DFT results

- Cd3Te2Cl2 (I2_13): DFT-PBEsol bulk modulus 15 GPa
- BaHN (I4mm): DFT-PBEsol bulk modulus 51 GPa
- HgCd2Sn2Te5 (Imm2): PET-OMAD-S (machine-learned potential) bulk modulus 50 GPa
- ScTaTi2P2 (I4mm): PET-MAD-S 1.6 (machine-learned potential) bulk modulus 146 GPa
- WPdNi4 (F-43m): PET-OMat-S (machine-learned potential) bulk modulus 227 GPa
- Sr2Ca3Bi2O2 (P-4m2): MACE-MPA-0 (machine-learned potential) bulk modulus 44 GPa
- Mn3Pb (P6_3/mmc): MACE-MPA-0 (machine-learned potential) bulk modulus 14 GPa
- Ba4MgCdBi4 (Cm): DFT-PBEsol bulk modulus 29 GPa
- ordered GaP0.6Sb0.4 (Imm2): PET-OMAD-S (machine-learned potential) bulk modulus 64 GPa
- CoSb2 (I4/mcm): MACE-MPA-0 (machine-learned potential) bulk modulus 110 GPa
- LaGe2NbO8 (I-4): PET-MAD-S 1.6+D3(BJ) (machine-learned potential) bulk modulus 185 GPa
- Rb2AlF6 (P-3m1): SevenNet-l3i5 (machine-learned potential) bulk modulus 24 GPa
- ZnGaAsO (Pca2_1): DFT-PBEsol bulk modulus 89 GPa
- LiMnBr4 (I-4): DFT (r2SCAN) bulk modulus 6 GPa
- Mg3PbSe4 (I-42m): PET-OMAD-S (machine-learned potential) bulk modulus 40 GPa
- SrAgO2 (P4/mmm): DFT (LDA) bulk modulus 121 GPa